Crystal; System; Functional; Remark; Result
antipolar o-ZrO2 (011) film (Pbca, freestanding, 8 cation layers thick); indexed on a 10.1 × 5.3 × 5.1 Å cell, with 6 H2O taken up on each face per 74 Å² cell; r2SCAN+rVV10; not checked against measurements; "mean cation Bader charge in cation layer 1 (counted from the surface, mean of both faces) 2.69 e; mean cation Bader charge in cation layer 2 (counted from the surface, mean of both faces) 2.68 e; mean cation Bader charge in cation layer 3 (counted from the surface, mean of both faces) 2.68 e; mean cation Bader charge in cation layer 4 (counted from the surface, mean of both faces) 2.68 e"
unsupported 8-cation-layer (110) slab cleaved from ferroelectric o-HfO2 (Pca21); polar axis c, with 3 H2O taken up on each face per 36 Å² cell; r2SCAN+rVV10; not checked against measurements; "mean cation Bader charge in cation layer 1 (counted from the surface, mean of both faces) 2.68 e; mean cation Bader charge in cation layer 2 (counted from the surface, mean of both faces) 2.66 e; mean cation Bader charge in cation layer 3 (counted from the surface, mean of both faces) 2.66 e; mean cation Bader charge in cation layer 4 (counted from the surface, mean of both faces) 2.66 e"
a free-standing (110) film of 2 cation layers cut from non-polar orthorhombic (Pbcn) Hf0.5Zr0.5O2; indexed on a 5.0 × 5.7 × 5.2 Å cell, Hf and Zr in alternate planes, bare; r2SCAN+rVV10; "not checked against measurements; the film left that phase as it relaxed, and what it became depends on the search"; mean cation Bader charge in cation layer 1 (counted from the surface, mean of both faces) 2.62 e
free-standing β-Ga2O3 (100) slab (C2/m phase) with 6 cation layers; indexed on a 12.2 × 3.0 × 5.8 Å cell, at -2% biaxial strain, bare; r2SCAN+rVV10; not checked against measurements; "mean cation Bader charge in cation layer 1 (counted from the surface, mean of both faces) 1.93 e; mean cation Bader charge in cation layer 2 (counted from the surface, mean of both faces) 1.96 e; mean cation Bader charge in cation layer 3 (counted from the surface, mean of both faces) 1.96 e"